Computed values

With r2SCAN+U, we obtain for Mn2InGaO6 (space group R3, rhombohedral) a Curie temperature of 168 K, a mean field temperature of 244 K, a Curie Weiss temperature of 216 K, a magnon bandwidth of 67 meV, a spin wave stiffness of 69 meV Å² and an exchange stiffness of 2.1 pJ/m.
With DFT-r2SCAN, we obtain for HfPd6Te (space group P4/mmm, tetragonal) a mean Bader basin volume (Hf) of 12.2 Å³, a mean Bader basin volume (Pd) of 16.4 Å³ and a mean Bader basin volume (Te) of 20.1 Å³.
With r2SCAN+rVV10, we obtain for C6H8AgN3O2 (space group P2_1, monoclinic) an elastic constant (C11) of 45.8 GPa, an elastic constant (C12) of 10.2 GPa, an elastic constant (C13) of 35.8 GPa, an elastic constant (C22) of 22.4 GPa, an elastic constant (C23) of 11.8 GPa and an elastic constant (C33) of 95.6 GPa.
With r2SCAN+rVV10, we obtain for C16H24N6O10 (space group P-1, triclinic) an electron mass (at 2° from [110]) of 5.4 m_e and an electron mass (at 12° from [01−1]) of 36 m_e.
Calculations on MgZrIn2 (space group P4/mmm, tetragonal) with DFT-r2SCAN yield an interband ε2 (3 eV) of 16 and an interband ε2 (5 eV) of 13.
Calculations on C6H5N3O3 (space group P21/c) with r2SCAN+rVV10 yield an electrons per atom (filled shells, C 2p) of 2.6, a band centre from the valence band top (filled shells, C 2p) of -5.14 eV, an electrons per atom (filled shells, H 1s) of 0.6, a band centre from the valence band top (filled shells, H 1s) of -6.48 eV, an electrons per atom (filled shells, O 2p) of 4.5 and a band centre from the valence band top (filled shells, O 2p) of -2.87 eV.
Calculations on Ta2Rh6B (space group Fm-3m, cubic) with DFT-r2SCAN yield a mean Bader charge (Ta) of 1.61 e, a mean Bader charge (Rh) of -0.58 e and a mean Bader charge (B) of 0.26 e.
Calculations on Pd2Cu3 (space group C2/m) with DFT-r2SCAN yield a states at the Fermi level of 0.31 per eV per atom.
With r2SCAN shifted to the HSE06 gap, we obtain for Sr6N3BrF2 (space group P-3m1, trigonal) a refractive index at long wavelengths of 2.08, an electronic permittivity of 4.34, a refractive index at 589 nm of 2.22, a birefringence at long wavelengths of 0.024, a birefringence at 589 nm of 0.013 and an onset of direct absorption at 1 per μm of 2.77 eV.
Calculations on C10H12N2O10Zn2 (space group P21/c) with r2SCAN+rVV10 yield a quadrupole coupling size (Zn) of 4.36 MHz and a highest NQR line (Zn) of 1.27 MHz.
With DFT-r2SCAN, we obtain for Pa4OsRh3 (space group Pmm2) a mean Bader basin volume (Pa) of 20.6 Å³, a mean Bader basin volume (Os) of 23.1 Å³ and a mean Bader basin volume (Rh) of 21.4 Å³.
Calculations on Zr2Ru3Ga2 (space group C2/m) with DFT-r2SCAN yield a reflectance (450 nm) of 51 %, a reflectance (550 nm) of 50 %, a reflectance (633 nm) of 50 % and a reflectance (650 nm) of 50 %.
Calculations on Rb6Si10O23 (space group P-62m, hexagonal) with DFT-r2SCAN yield an electron density of states mass of 0.49 m_e, an effective density of conduction states at 300 K of 8.7e+18 per cm³, a distance to the next conduction band of 1.82 eV, a hole mass of 7.0 m_e, a hole density of states mass of 16 m_e and an effective density of valence states at 300 K of 1.6e+21 per cm³.
Calculations on BaAlCl5 (space group C2/c, monoclinic) with DFT-HSE06 yield a calculated band gap of 6.06 eV.
With r2SCAN+U, we obtain for Cs2Cu3CoF10 (space group P-1, triclinic) a formation energy of -2.27 eV per atom.
Calculations on TmMo2O7F (space group P2/c, monoclinic) with DFT-r2SCAN yield a formation energy of -2.74 eV per atom.